Calculated properties

r2SCAN+rVV10 gives PbBe2(PO4)2 (P2_1/c) a lowest optical phonon frequency at Γ of 53 1/cm and a top of the phonon spectrum at Γ with the LO–TO correction applied of 1220 1/cm.
r2SCAN+rVV10 predicts that K2TeS2 (Cmc2_1) has a lowest optical phonon frequency at Γ of 70 1/cm, a top of the phonon spectrum at Γ with the LO–TO correction applied of 342 1/cm and an average polar-mode frequency ⟨ω⟩ of 126 1/cm.
r2SCAN+rVV10 predicts that cesium thallium chloride (CsTlCl2) (Fm-3m) has a lowest optical phonon frequency at Γ of 39 1/cm, a top of the phonon spectrum at Γ with the LO–TO correction applied of 172 1/cm and an average polar-mode frequency ⟨ω⟩ of 44 1/cm.
r2SCAN+rVV10 gives lithium lutetium fluoride (Li3LuF6) (R3) a lowest optical phonon frequency at Γ of 142 1/cm and a top of the phonon spectrum at Γ with the LO–TO correction applied of 597 1/cm.
r2SCAN+rVV10 predicts that beta-PbO (Pbcm) has a lowest optical phonon frequency at Γ of 57 1/cm and a top of the phonon spectrum at Γ with the LO–TO correction applied of 534 1/cm.
r2SCAN+rVV10 predicts that potassium gold telluride (K3AuTe2) (R-3c) has a lowest optical phonon frequency at Γ of 40 1/cm and a top of the phonon spectrum at Γ with the LO–TO correction applied of 201 1/cm.
r²SCAN predicts that Na2Ag intermetallic (I4/mcm) has a lowest optical phonon frequency at Γ of 71 1/cm and a maximum zone-center phonon frequency without the nonanalytic correction of 158 1/cm.
r2SCAN+rVV10 gives LuY2ScCl6 (Cm) a lowest optical phonon frequency at Γ of 81 1/cm and a top of the phonon spectrum at Γ with the LO–TO correction applied of 288 1/cm.
r2SCAN+rVV10 predicts that cadmium gold selenide (CdAu2Se4) (P-4) has a lowest optical phonon frequency at Γ of 32 1/cm and a top of the phonon spectrum at Γ with the LO–TO correction applied of 232 1/cm.
r2SCAN+rVV10 predicts that PbICl (P4/nmm) has a lowest optical phonon frequency at Γ of 13 1/cm, a top of the phonon spectrum at Γ with the LO–TO correction applied of 221 1/cm and an average polar-mode frequency ⟨ω⟩ of 18 1/cm.
r2SCAN+rVV10 gives Sn2SeBr2 (P2_1/m) a lowest optical phonon frequency at Γ of 31 1/cm, a top of the phonon spectrum at Γ with the LO–TO correction applied of 187 1/cm and an average polar-mode frequency ⟨ω⟩ of 56 1/cm.
r2SCAN+rVV10 gives SbOI (Pnma) a lowest optical phonon frequency at Γ of 23 1/cm and a top of the phonon spectrum at Γ with the LO–TO correction applied of 626 1/cm.
r2SCAN+D4 gives LiAu(OH)2 (Pccm) a lowest optical phonon frequency at Γ of 43 1/cm and a top of the phonon spectrum at Γ with the LO–TO correction applied of 3746 1/cm.
r2SCAN+D4 predicts that Ti2O3(TeO3) (P2_1) has a lowest optical phonon frequency at Γ of 91 1/cm, a top of the phonon spectrum at Γ with the LO–TO correction applied of 871 1/cm and a smallest eigenvalue of the total (electronic + ionic) static dielectric tensor of 17.96.
r2SCAN+rVV10 gives pyrite-type MgSe2 a lowest optical phonon frequency at Γ of 81 1/cm and a top of the phonon spectrum at Γ with the LO–TO correction applied of 302 1/cm.
r2SCAN+rVV10 predicts that LaBr4O2(ClO2) (P1) has a lowest optical phonon frequency at Γ of 36 1/cm and a top of the phonon spectrum at Γ with the LO–TO correction applied of 805 1/cm.